Calculated properties

At the r²SCAN+rVV10 level, a 2-atom W cluster on TiN(111), with a full layer of O in the places of the next N, and H on one O in three (lowest heaped or upright form) (remark: an idealized termination) shows a min. d(W–W), intracluster of 2.19 Å, a closest contact with a surface O atom of 2.01 Å, a sum of the Bader charges of the cluster atoms of 0.85 e, a net spin magnetization of the cluster by Hirshfeld partitioning of 1.7 μ_B and a binding energy of the cluster to the surface, relative to the free cluster in the same frozen geometry (positive if bound) of 2.35 eV.
At the r²SCAN+rVV10 level, the W_2 cluster on α-cristobalite SiO2(101) (4.9 NH2/nm²) (most stable three-dimensional or standing geometry) (remark: the surface is metastable, as it has a lower form) shows a min. d(W–W), intracluster of 2.13 Å, a closest contact with a surface N atom of 2.24 Å, a sum of the Bader charges of the cluster atoms of -0.03 e, a net spin magnetization of the cluster by Hirshfeld partitioning of 0.2 μ_B and a binding energy of the cluster to the surface, relative to the free cluster in the same frozen geometry (positive if bound) of 1.92 eV.